Calculated properties

low-density a-InGaZnO₄ model with ρ = 5.24 g·cm⁻³, O atom (bonded to 2 In and 1 Ga; 2.98 Å from the defect) at interstitial H (charge -1; as H on metal; nearest metals Zn at 1.8 Å, In at 1.9 Å, In at 2.8 Å, Ga at 2.8 Å and In at 3.1 Å) by DFT (r2SCAN) (remark: such values missed their lab check; a learned potential made the glass; usually not the lowest form at this charge) -> NQCC C_Q for ¹⁷O 4.66 MHz, electric-field-gradient (EFG) asymmetry η 0.66
amorphous In-Ga-Zn oxide (In:Ga:Zn = 2:1:2), O atom (bonded to 2 In, 1 Ga and 1 Zn; 3.27 Å from the defect) at an O vacancy (charge +2; the missing O was bonded to 3 In and 1 Zn; nearest metals In at 2.1 Å, Zn at 2.1 Å, In at 2.3 Å, In at 2.7 Å and In at 3.3 Å) by HSE06 on r²SCAN geometries (remark: such values missed their lab check; a learned potential made the glass; the sign means little, as η is near 1) -> NQCC C_Q for ¹⁷O -1.46 MHz